DD-PBE0 on HSE06 geometries run on rutile SnO2, Sn vacancy defect (VSn), charge -2, spin 1, about Ci symmetry, nucleus: Sn with 6 O at 1.96 to 2.10 Å, 3.83 Å from the atom with the most spin, mean of 2 alike (remark: this charge is never the stable one; the isotropic part lacks core polarization) finished: isotropic component of the tin-119 hyperfine tensor = 7.63 MHz, anisotropic part (A∥ − a)/2 of the ¹¹⁹Sn hyperfine interaction = -0.23 MHz
HSE06-D3(BJ)//r2SCAN+rVV10 run on (10-10) surface of fluorinated wurtzite-type ZnO, 11.9 F atoms/nm², ligand transfer F* + HBr → Br* + HF, which hands Br to a top Zn atom (originally bonded to 4 F and 1 O), lateral cell area of 1.34 nm² (remark: not checked against measurements; the surface is metastable, as it has a lower form) finished: pre-reaction adsorption energy, negative for a bound state = -0.38 eV, energy change of reaction, separated reactants to products after desorption = -0.86 eV, energy of the adsorbed products relative to the separated reactants, before desorption = -1.03 eV, product desorption energy = 0.17 eV
HSE06 hybrid DFT run on baddeleyite (ZrO2), Cl substituting for O (ClO), charge +2, spin 1/2, on the O site with 3 Zr at a mean 2.09 Å, about C1 symmetry, nucleus: Zr with 7 O at 2.05 to 2.31 Å, 2.15 Å from the atom with the most spin (remark: this charge is never the stable one) finished: quadrupole interaction constant eQV_zz/h for zirconium-91 = -17.6 MHz, η = 0.49, atomic spin population (Voronoi partitioning) = -0.013 electrons, atomic s spin population ρs (PAW sphere) = -0.002 electrons, integrated p spin density inside the atomic PAW sphere = -0.001 electrons, d-orbital spin population in the atom's PAW sphere = -0.010 electrons
TASK run on oxygen vacancy after H addition in the near-interface region of Al2O3 (amorphous) on In2O3(001) (bixbyite), 0.1 Å deep in a-Al2O3, measured from interface 1 (remark: one site in one model; shallow levels aren't counted; the passivant doesn't stay bonded at the defect) finished: stable charge state with the Fermi level at the valence band maximum of bixbyite In2O3 = 3 e, ground-state defect charge q for εF at the conduction-band minimum of In2O3 (bixbyite) = 1 e
transition-state theory on HSE06-D3(BJ)//r2SCAN+rVV10 run on amorphous Ta2O5 with 4.7 OH per 100 Å² of surface, bis(cyclopentadienyl)dimethylhafnium adsorbed, 1.27 nm² surface unit cell, gas-phase pressure of 10 Pa (remark: not checked against measurements; one patch of a glass that a learned potential made; the slab has a lower form) finished: log10 of the equilibrium fractional coverage by the intact molecule at 250 °C, ignoring reactions = -0.7
r2SCAN meta-GGA run on non-crystalline In–Ga–Zn oxide with [In]:[Ga]:[Zn] = 1:3:6, O atom (bonded to 1 In and 3 Zn; 3.98 Å from the defect) at interstitial H (charge -1; as a hydroxyl; nearest metals Zn at 2.4 Å, Ga at 2.4 Å, Zn at 2.6 Å, Ga at 2.9 Å and Zn at 3.2 Å) (remark: not checked against measurements; a learned potential made the glass; it may ionize in a larger cell; metals trap two of the electrons, and in HSE06 such forms are almost never as stable as charge +1; without the cell's charged background, about 0.2 eV higher per unit of positive charge; with the core hole its sign may differ) finished: initial-state O 1s binding energy relative to the average for oxygen in the defect-free film = -0.23 eV, defect-induced initial-state shift in the O 1s binding energy of the same atom = -0.42 eV
rev-vdW-DF2//r2SCAN+rVV10 run on F2 over hydroxylated h-La2O3(0001) (hexagonal, 10.0 OH per nm²), coverage 0.83 per nm², reacted: split into 2 × F (on La), 1 F-F bond opened (remark: not checked against measurements; one of several forms of this termination; the surface is metastable, as it has a lower form) finished: adsorption energy with surface reaction, referenced to the gas-phase molecule (exothermic negative) = -5.63 eV
HSE06-D3(BJ)//r2SCAN+rVV10 run on dimerized (100) face of Si0.5Ge0.5 (2×1 reconstruction, every dimer atom singly Cl-terminated), reaction SiHCl3 → SiHCl2* + Cl* (opening one of the surface's Si-Ge bonds), lateral cell area: 1.22 nm² (remark: r2SCAN+rVV10 missed its lab check on barriers; a lower path may exist; one random arrangement of the alloy) finished: activation energy Ea referenced to the adsorbed state = 2.67 eV, ETS − E(separated reactants) = 2.31 eV
RPBE//rev-vdW-DF2 run on the reaction SiCl2I* → SiCl2* + I* on Si-terminated tetragonal MoSi2(112) finished: intrinsic activation energy of the surface step, from the adsorbed reactant = 0.48 eV
HSE06-D3(BJ)//r2SCAN+rVV10 run on amorphous SiO2 with 4.1 OH per nm², inhibitor layer of CF3C2H4SH (bound by CF3C2H4SH + OH* → C3H4SF3* + H2O), 1.45 nm² cell (remark: r2SCAN+rVV10 missed its lab check on layers' densities and losses; one patch of a glass that a learned potential made; the slab has a lower form; this layer may not form) finished: ΔE per molecule added, θ = 0 → 0.7 nm⁻² = 0.14 eV, ΔE per molecule added, θ = 0.7 → 1.4 nm⁻² = 0.35 eV, ΔE per molecule added, θ = 1.4 → 2.1 nm⁻² = 0.24 eV, ΔE per molecule added, θ = 2.1 → 2.8 nm⁻² = 0.30 eV
GGA-PBEsol run on Ce-substituted Pca2₁ HfO2, 25% of cation sites, zero stress, one Hf24Ce8O64 SQS supercell, best unconstrained minimum-energy path found for switching 32 f.u. (remark: not checked against measurements) finished: ferroelectric switching energy barrier = 13.7 meV per formula unit
r2SCAN ΔSCF on r2SCAN+rVV10 geometries run on β-Si3N4(0001) slab terminated by 6.0 NH2 and 6.0 NH per square nanometer of surface, Cl atom (bonded to Al; accepting an H bond from N; one of 2 alike) of intact adsorbed AlMeCl2, adsorption density 0.67 nm⁻² (remark: not checked against measurements) finished: core-level Cl 2p3/2 binding-energy shift (relative to Cl bonded to Al in gaseous AlMeCl2) = -2.98 eV, initial-state part of the Cl 2p3/2 shift (relative to Cl bonded to Al in gaseous AlMeCl2) = -1.94 eV, final-state (screening) part of the Cl 2p3/2 shift (relative to Cl bonded to Al in gaseous AlMeCl2) = -1.04 eV
r2SCAN meta-GGA run on P substituting for Al at the Σ5 (310)[001] symmetric tilt grain boundary in L12 Al3Sc, substituting for Al 1.9 Å from the boundary plane, one solute atom per 1.06 nm² (remark: not checked against measurements) finished: segregation energy from substitutional solution in the Al3Sc bulk (negative when the solute is bound) = -0.98 eV
transition-state theory on r2SCAN+rVV10 run on FSG dielectric (SiOF) with [F] = 7 at.% (Si36F8O68), one Cl2 molecule, passing through the bottleneck of one cell (ring of 12 Si and 12 O), centred 2.47 Å from the nearest atom of the undeformed glass, tightest contact Cl to F at 2.77 Å (remark: not checked against measurements; the glass is a bond-switching model; uncertain by an order of magnitude or more; a real film may be far more permeable) finished: log10 permeability coefficient (mol m⁻¹ s⁻¹ Pa⁻¹) for that cell at 200 °C, dilute gas = -20.2, log10 permeability coefficient (mol m⁻¹ s⁻¹ Pa⁻¹) for that cell at 400 °C, dilute gas = -18.7, log10 permeability coefficient (mol m⁻¹ s⁻¹ Pa⁻¹) for that cell at 900 °C, dilute gas = -17.2
r2SCAN+rVV10 run on polar o-phase HfO2 (Pca2_1) doped with La on 6.25% of cation sites, with 1.56% of the O sites vacant for charge compensation and a further 3.12% vacant uncompensated, zero external stress, one Hf30La2O61 SQS supercell, one domain, index 1 for the long axis and 3 for the polar axis, pointing along P relative to fluorite (remark: not checked against measurements) finished: piezoelectric coefficient d33 = -3.0 pm/V, piezoelectric coefficient d31 = -2.2 pm/V, piezoelectric coefficient d32 = -2.1 pm/V, piezoelectric coefficient d15 = -2.4 pm/V, piezoelectric coefficient d24 = 6.5 pm/V, effective piezoelectric coefficient d33,f of a clamped film along c = -4.44 pm/V
r2SCAN meta-GGA run on glassy InGaZnO4, Ga atom (neighbours O at 1.83, 1.85, 1.85 and 1.92 Å; nearest metal Zn at 3.05 Å; 3.78 Å from the defect) at an O vacancy (charge +2; the missing O was bonded to 2 In, 1 Ga and 1 Zn; nearest metals Ga at 2.1 Å, In at 2.4 Å, Zn at 2.6 Å, In at 2.8 Å and Zn at 3.2 Å) (remark: not checked against measurements; a learned potential made the glass; includes a lasting rearrangement of the glass; without the cell's charged background, about 0.2 eV higher per unit of positive charge; with the core hole its sign may differ) finished: initial-state Ga 1s binding energy relative to the average for gallium in the defect-free film = 0.29 eV, defect-induced initial-state shift in the Ga 1s binding energy of the same atom = 0.35 eV
r2SCAN+rVV10//rev-vdW-DF2 run on dissociation of adsorbed BH2Br into adsorbed BHBr and H on Mo(321) (remark: the same calculation in rev-vdW-DF2 missed its lab check) finished: intrinsic activation energy of the surface step, from the adsorbed reactant = 0.59 eV, ETS relative to the gas-phase reactant = -2.63 eV
RPBE//PBE0-D3(BJ) run on the gas-phase reaction CH3CH(OH)CH2NCH2 → CH3CHCHNCH2 + H2O (remark: the same calculation in ωB97M-V missed its lab check on main-group barriers) finished: activation enthalpy of an individual reaction step at 298 K = 213.6 kJ mol⁻¹
r2SCAN ΔSCF run on amorphous In-Zn oxide (In:Zn = 1:2), nearest metal to an H on metal at interstitial H (charge -1) (remark: not checked against measurements; a learned potential made the glass; without the cell's charged background, about 0.2 eV higher per unit of positive charge; some sites may ionize in a larger cell; some sites aren't minima in HSE06; some sites include a lasting rearrangement of the glass; most sites probably have a lower form) finished: Zn 2p ⟨ΔEb⟩ over 7 Zn sites (zero at the mean Zn binding energy of the film without defects) = 0.09 eV, minimum Zn 2p core-level shift (CLS) across 7 Zn sites, referenced to the mean Zn binding energy in the defect-free film = -0.35 eV, highest zinc 2p binding-energy shift among the 7 sites occupied by zinc, with that element's mean in the defect-free film taken as zero = 0.30 eV
rev-vdW-DF2 run on the reaction CH2CO* → CH2C* + O* on Ru(10-15) (remark: this method missed its lab check) finished: intrinsic activation energy of the surface step, from the adsorbed reactant = 0.40 eV, ETS relative to the gas-phase reactant = -1.98 eV
ωB97M-V/C-PCM//B3LYP-D4 with no outer waters run on aqueous equilibrium [Ce(H2O)9]⁴⁺ + C2H3O2⁻ ⇌ [Ce(C2H4O2)(OH)(H2O)7]³⁺ + H2O, ligand, in any protonation state: acetate (remark: the same calculation in ωB97M-V/SMD missed its lab check) finished: base-10 logarithm of the binding constant K at 25 °C = 29.9
LAK run on AlAgLi2 (F-43m), r2SCAN-optimized geometry finished: vF (Fermi-surface average) = 11.2 ×10⁵ m/s
ωB97M-V//ωB97X-D3(BJ) run on the gas-phase dissociation IrCl(PF3)⁺ → Ir(PF3)⁺ + Cl (remark: not checked against measurements) finished: 0 K dissociation energy = 2.80 eV
r2SCAN+rVV10 run on 4-atom Cu nanocluster on a single-layer 1T-PtSe2 nanosheet, lowest-energy flat-lying configuration finished: shortest Cu-Cu bond length in the cluster = 2.28 Å, shortest bond length to surface Se = 2.30 Å, qB(cluster) = 0.48 e, sum of the Hirshfeld spin moments of the cluster atoms = 0.0 Bohr magnetons, energy to detach the cluster from the support with its shape held frozen (positive if bound) = 3.48 eV